Calculated properties

AlGa₄Ni₅(110) surface (P4/mmm, No. 123), slab thickness = 6.1 Å
functional: DFT-PBEsol
surface energy per unit area: 1.40 J/m²

CsKCd2P2 (P-3m1), (11-20) surface, 4.4 Å film
functional: PBEsol+D3(BJ)
remark: doubtful: it includes the strain energy of another functional's geometry
surface energy per unit area: 0.57 J/m²

Sr2Cu (I4/mcm), (100) surface, 11.4 Å film
functional: N12
remark: doubtful: it includes the strain energy of another functional's geometry
surface energy per unit area: 0.49 J/m²

AlGa₂(001) surface (P4/mmm, No. 123), slab thickness = 6.1 Å
functional: DFT-HSE06
remark: doubtful: it includes the strain energy of another functional's geometry
surface energy per unit area: 0.54 J/m²

MgCuAs (P3m1), (11-20) surface, 4.1 Å film
functional: MACE-MPA-0 (machine-learned potential)
surface energy per unit area: 0.66 J/m²

Mo₃TaTi(110) surface (Fmm2, No. 42), slab thickness = 10.4 Å
functional: EAM (force field)
surface energy per unit area: 2.29 J/m²

RuNi2Cu2 (R-3m), (0001) surface, 10.2 Å film
functional: WC
remark: doubtful: it includes the strain energy of another functional's geometry
surface energy per unit area: 1.91 J/m²

NbCrN (P4/nmm), (110) surface, 4.2 Å film
functional: DFT-r2SCAN
surface energy per unit area: 2.20 J/m²

NbRhNi (Amm2), (010) surface, 5.4 Å film
functional: mBEEF
remark: doubtful: it includes the strain energy of another functional's geometry
surface energy per unit area: 2.57 J/m²

Al₄Ni₂NbTa(010) surface (Cm, No. 8), slab thickness = 9.4 Å
functional: rev-vdW-DF2
remark: doubtful: it includes the strain energy of another functional's geometry
surface energy per unit area: 2.01 J/m²

Ti2CuH2 (I4/mmm), (100) surface, 4.7 Å film
functional: DFT-PBEsol
surface energy per unit area: 2.09 J/m²

CoRhLa₆(101̄0) surface (R3̄, No. 148), slab thickness = 9.7 Å
functional: DFT-r2SCAN
surface energy per unit area: 0.69 J/m²

AlCuAg₂(110) surface (P4mm, No. 99), slab thickness = 8.5 Å
functional: DFT-r2SCAN
surface energy per unit area: 1.14 J/m²

Mg2Sc6O (Fm-3m), (111) surface, 15.6 Å film
functional: DFT-r2SCAN
surface energy per unit area: 1.26 J/m²

AlMo₃V₃(100) surface (P1̄, No. 2), slab thickness = 10.2 Å
functional: DFT-HSE06
remark: doubtful: it includes the strain energy of another functional's geometry
surface energy per unit area: 2.85 J/m²

Ni₈Co₄Fe(110) surface (C2/m, No. 12), slab thickness = 9.5 Å
functional: EAM (force field)
surface energy per unit area: 2.17 J/m²

BiLa₃S₂(112̄0) surface (P3̄m1, No. 164), slab thickness = 4.3 Å
functional: LDA (VWN)
remark: doubtful: it includes the strain energy of another functional's geometry
surface energy per unit area: 1.01 J/m²

PtCo₅Mn₆(001) surface (Immm, No. 71), slab thickness = 18.2 Å
functional: DFT-r2SCAN
surface energy per unit area: 2.39 J/m²

MoZrSi(100) surface (Pnma, No. 62), slab thickness = 10.4 Å
functional: BLYP
remark: doubtful: it includes the strain energy of another functional's geometry
surface energy per unit area: 2.36 J/m²

LiSr2RuO6 (I4/m), (100) surface, 5.4 Å film
functional: SevenNet-l3i5 (machine-learned potential)
surface energy per unit area: 0.71 J/m²

V3Mo2Rh (P4/mmm), (101) surface, 5.7 Å film
functional: DFT-r2SCAN
surface energy per unit area: 3.05 J/m²

AlFe₂(0001) surface (P3̄m1, No. 164), slab thickness = 12.7 Å
functional: MACE-MPA-0 (machine-learned potential)
surface energy per unit area: 2.58 J/m²

CdF2 (P42/mnm), (110) surface, 18.1 Å film
functional: SevenNet-0 (machine-learned potential)
surface energy per unit area: 0.37 J/m²

NiCa₂(010) surface (Pnma, No. 62), slab thickness = 3.9 Å
functional: MACE-MPA-0 (machine-learned potential)
surface energy per unit area: 0.62 J/m²